First-principles data

compound, symmetry, system, method, total spin moment m_s of the cell [Bohr magnetons], largest single-site spin moment (m_max) [Bohr magnetons]
CuO, #131, "substitutional Co impurity at the Cu site, sublattice concentration 1/16", HISS, 2, 2.553
Li2CaHfF8, #82, "neutral F monovacancy (next to 1 Li), 24-atom simulation cell", DFT-PBEsol, 1, 0.138